Q: What does HSE06 ΔSCF on r²SCAN+rVV10 geometries give for a surface Si atom (bonded to N and 2 Si, and to O of the adsorbate; 1.6 Å below the adsorbate-free surface's top heavy atom) beside reacted CO2 (inserted into a surface Si-Si bond) on dimerized Si(100) (2×1) fully covered by NH2/H pairs, one per dimer, with the NH2 groups in line along one side of the row (surface concentration Γ = 0.85 nm⁻²) (remark: other products may be lower)?
A: The Si 2p3/2 core-level binding energy (CLBE, from the surface's pre-adsorption vacuum level, aligned to one measured peak) is 104.88 eV and the Si 2p3/2 BE shift from the substrate signal is 1.53 eV.